DFT results

Calculations on Hg2Mg4Pd in R-3m with HISS yield a calculated band-gap energy of 0.00 eV.

Calculations on Bi2HfMgTi2 in I4mm with HSE06 yield a calculated band-gap energy of 0.00 eV.

With r2SCANh, we obtain for Ag2ZnSiS4 in Pc a calculated band-gap energy of 2.92 eV. In the lab, Ag2ZnSiS4 (Pc) shows an optical gap of 3.28 eV.

Calculations on Cu2GeMnS4 in I-42m with HSE06 yield a net magnetization of 0.62 μB/atom.